First-principles data

HSE06 hybrid DFT gives tetragonal NaSiBO₄ [I-4, tetragonal] an E_form of -2.6 eV/atom.